Simulation summary

Within PET-MAD-S 1.6 (machine-learned potential), rhombohedral Ta₂Nb₂SiC₂ in No. 160 (29% unlike-species pairs, R3m ordering) is found to have a ΔEf of -0.6 eV atom⁻¹. Within DFT-LDA, hexagonal Fe₆BGe₂ in No. 189 is found to have a net spin moment of 1.3 Bohr magnetons per atom. monoclinic Pd₄PtNi₅ in No. 12 was studied in SevenNet-0 (machine-learned potential), where its ΔEf equals 0.0 eV atom⁻¹. Within r2SCAN+rVV10, C10H14O4Pt in P-1 (at 6 GPa) is found to have a min. optical phonon freq. at Γ (imag. as negative) of 41.54 cm⁻¹. Within DFT (PBEsol), trigonal Cr₃NbHf₂N₆ in No. 156 is found to have a ΔEf of -1.1 eV atom⁻¹. Within HSE06 hybrid DFT, monoclinic NbZnCd₂In₃ in No. 12 is found to have a computed energy gap of 0.0 eV. Within optB88-vdW, CsNa2VO4 in I-42m (remark: doubtful) is found to have a hole conductivity effective mass (directional harmonic mean) of 2.165 m_e. Within PET-MAD-S 1.6 (machine-learned potential), rhombohedral LiTePSe in No. 160 is found to have a ΔEf of -0.2 eV atom⁻¹.